Computed values

An In atom (bonded to 5 O; 3.18 Å from the defect) at interstitial H (charge +1; as a hydroxyl; nearest metals In at 2.5 Å, In at 2.6 Å, In at 2.8 Å, In at 2.9 Å and In at 2.9 Å) in amorphous In-Ga-Zn-O (In:Ga:Zn = 10:1:1) was studied in r2SCAN (remark: such values missed their lab check, which had only other elements; a learned potential made the glass; the structure isn't a minimum in HSE06; includes a lasting rearrangement of the glass), where its quadrupole coupling C_Q of ¹¹⁵In equals 122 MHz and its field-gradient asymmetry η equals 0.35.
Within HSE06, an added N atom (bonded to 2 Ga at 1.86 to 1.88 Å, 1 Zn at 2.09 Å and 1 In at 2.16 Å; 6.2 Å into the amorphous InGa3Zn2O8 from the interface) at an O vacancy with added N (charge -1; 6.2 Å into the amorphous InGa3Zn2O8 from the interface) in a stack of amorphous InGa₃Zn₂O₈ capped with amorphous HfO₂ (remark: one small model of the interface; includes a wider rearrangement of the stack) is found to have an intrinsic-atomic-orbital (IAO) charge of N (ground state) of -1.05 e.
An In atom (neighbours O at 2.09, 2.13, 2.14, 2.16 and 2.22 Å; nearest metal Zn at 2.96 Å; 4.01 Å from the defect) at interstitial H (charge 0; as H on metal; nearest metals Zn at 1.7 Å, Zn at 2.0 Å, Zn at 2.2 Å, Zn at 2.7 Å and Zn at 2.8 Å) in In-Zn-O in the amorphous phase (In:Zn at. ratio 1:3) was studied in r2SCAN (remark: a learned potential made the glass; the structure isn't a minimum in HSE06; this method's Ga and In couplings were 30 to 70% too small in two measured radicals; the isotropic part lacks core polarization; this form is never the stable one in HSE06), where its isotropic ¹¹⁵In hyperfine coupling equals -42.1 MHz, its principal ¹¹⁵In hyperfine value (smallest in size) equals -38.5 MHz, its principal ¹¹⁵In hyperfine value (middle in size) equals -43.8 MHz and its principal ¹¹⁵In hyperfine value (largest in size) equals -44.1 MHz.
Within LAK on r2SCAN geometries, an O atom (bonded to 2 Ga and 2 Zn; 2.81 Å from the defect) at interstitial H (charge -1; as a hydroxyl; nearest metals Zn at 2.4 Å, In at 2.7 Å, In at 2.8 Å, Ga at 2.9 Å and In at 3.1 Å) in amorphous In-Ga-Zn oxide (In:Ga:Zn = 2:2:1) (remark: such values missed their lab check; a learned potential made the glass; metals trap two of the electrons, and in HSE06 such forms are almost never as stable as charge +1) is found to have a quadrupole coupling C_Q of ¹⁷O of 3.27 MHz.
Within LAK on r2SCAN geometries, an O atom (bonded to 4 In; 3.85 Å from the defect) at an O vacancy holding one H (charge +1; as H on metal; the missing O was bonded to 4 In; nearest metals In at 2.0 Å, In at 2.1 Å, In at 2.4 Å, In at 2.4 Å and In at 3.7 Å) in amorphous In2O3 (remark: such values missed their lab check; a learned potential made the glass; the sign means little, as η is near 1) is found to have a quadrupole coupling C_Q of ¹⁷O of 1.38 MHz.
the reaction Mo((CH3)3CN)* → Mo(CH3C(CH2)(CH3)N)* + H* on Si-terminated hexagonal MoSi2(10-11) was studied in harmonic transition-state theory on r2SCAN+rVV10//rev-vdW-DF2 (remark: the same calculation in rev-vdW-DF2 missed its lab check on barriers), where its log10 of the forward rate constant in s⁻¹ (200 °C) equals -5.1, its log10 of the forward rate constant in s⁻¹ (300 °C) equals -2.1, its log10 of the forward rate constant in s⁻¹ (400 °C) equals 0.0 and its log10 of the backward rate constant in s⁻¹ (300 °C, per site at unit coverages) equals -2.9.
interstitial O₂ in a-InGaZnO with In:Ga:Zn = 4:2:3 (at a site beside a void where it rests at charge 0 as a triplet O2 molecule, with O bonded to no metal, and O bonded to no metal, Fermi level at the conduction band minimum, against O2 gas) was studied in r2SCAN (remark: a learned potential made the glass; not checked against measurements, and a related check on crystals missed; without dispersion; one site in one model), where its formation energy (charge 0) equals 0.42 eV, its formation energy (charge -1) equals -0.35 eV and its formation energy (charge -2) equals -0.67 eV.
The reaction RuCpEt(CO)2 → Ru(C5H5)Et(CO)* + CO* (RuCpEt(CO)2 = dicarbonyl(cyclopentadienyl)(ethyl)ruthenium) on pristine W(110) (1.13 nm² cell) was studied in RPBE//r2SCAN+rVV10 (remark: r2SCAN+rVV10 missed its lab check on barriers; a higher saddle may lie on the way; an unconfirmed saddle), where its activation barrier (from the adsorbed state) equals 0.06 eV and its transition-state energy (relative to the separated reactants) equals -1.28 eV.
Within rev-vdW-DF2//r2SCAN+rVV10, the reaction [CH3O3S]* + MoO2Cl2 → Cl* + [CH3O3S]MoO2Cl at a full inhibitor layer of methanesulfonic acid (bound by MeSO3H + OH* → CH3SO3* + H2O; 3.4 per nm²) on amorphous SiO₂ with 4.1 OH per 100 Å² of surface (1.45 nm² cell) (remark: not checked against measurements; one patch of a glass that a learned potential made; the slab has a lower form) is found to have a reaction energy (from the separated reactants to the adsorbed products) of 0.15 eV and a reaction energy (from the separated reactants to the separated products) of 0.64 eV.
The reaction HfCp(NMe2)3 → C11H22HfN3* + H* (by C-H scission; HfCp(NMe2)3 = (cyclopentadienyl)tris(dimethylamido)hafnium) at a full inhibitor layer of 3-hexyne (bound by hexyne → C6H9* + ½ H2; 2.7 per nm²) on pristine Cu(111) (1.48 nm² cell, gas at 10 Pa) was studied in transition-state theory on r2SCAN+rVV10 (remark: not checked against measurements; a product has no bond to the surface, and might desorb; an unconfirmed saddle; assumes that the H is carried off; the inhibitors move aside, over an unknown barrier; with estimated vibrations), where its log10 of the net rate per site in s⁻¹, ignoring competing reactions (150 °C) equals -11.9, its log10 of the net rate per site in s⁻¹, ignoring competing reactions (250 °C) equals -10.1 and its log10 of the net rate per site in s⁻¹, ignoring competing reactions (350 °C) equals -8.9.
Within PBEsol on r2SCAN+rVV10 geometries, a free-standing (101) slab of tetragonal (P42/nmc) HfO₂ with 6 cation layers (indexed on a 3.6 × 3.6 × 5.2 Å cell, bare, doped with 2 La for Hf and 1 O vacancy per 45 Å² cell, dopants in the outermost cation layer) (remark: not checked against measurements; the doped film is only metastable) is found to have a solution energy (taking up hexagonal La2O3 and giving off monoclinic HfO2) of -1.099 eV per La and a change on doping in the vacuum-level step (face near the dopants minus far face) of -0.52 eV.
O at an interstitial site in amorphous In-Ga-Zn oxide (In:Ga:Zn = 2:1:2 at. ratio) (at a site where it rests at charge 0 as a peroxide ion, with O bonded to Zn at 2.10 Å, In at 2.20 Å, In at 2.21 Å, and O bonded to In at 2.28 Å, In at 2.41 Å, In at 2.51 Å, Fermi level at the conduction band minimum, against ½O2) was studied in DD-PBE0 (remark: a learned potential made the glass; not checked against measurements, and a related check on crystals missed; one site in one model), where its formation energy (charge 0) equals 0.95 eV and its formation energy (charge -2) equals -1.55 eV.
Within harmonic transition-state theory on rev-vdW-DF2, the dissociation step *Al(C₂H₅)₂F → *Al(C₂H₅)F + *C₂H₅ on the (110) facet of NiAl terminated by both Al and Ni (remark: this method missed its lab check on barriers) is found to have a log10 of the forward rate constant in s⁻¹ (200 °C) of 9.3, a log10 of the forward rate constant in s⁻¹ (300 °C) of 9.8, a log10 of the forward rate constant in s⁻¹ (400 °C) of 10.1, a log10 of the backward rate constant in s⁻¹ (300 °C, per site at unit coverages) of 10.4 and a log10 of the reaction probability per collision from the gas (300 °C) of 0.0.
the reaction cyclo[C(CHCH3)CCCHCH]* → cyclo[C(CHCH2)CCCHCH]* + H* on Si-terminated NiSi2(111) was studied in optB88-vdW//rev-vdW-DF2 (remark: the same calculation in rev-vdW-DF2 missed its lab check), where its activation barrier from the adsorbed reactant equals 1.06 eV.
A substitutional F impurity at the O site in rutile (titanium dioxide) (charge 0, spin 1/2, about Cs symmetry, nucleus: Ti with 6 O at 1.92 to 2.00 Å, 3.5 Å from the atom with the most spin) was studied in HSE06, where its net spin on the atom (in its Voronoi cell) equals 0.019 electrons, its net s spin on the atom (in its PAW sphere) equals 0.001 electrons, its net p spin on the atom (in its PAW sphere) equals 0.001 electrons and its net d spin on the atom (in its PAW sphere) equals 0.019 electrons.
Within HSE06, an N vacancy near the interface of SiO2 on Si3N4 (3.6 Å into the amorphous Si3N4 from interface 2, at a site bonded to 3 Si) (remark: one site in one model) is found to have a net spin moment (charge state 0) of 1 μB, a shortest distance across the vacancy, Si-Si (charge state 0) of 3.32 Å and a largest Hirshfeld spin of one atom, on Si (charge state 0) of 0.53 μB.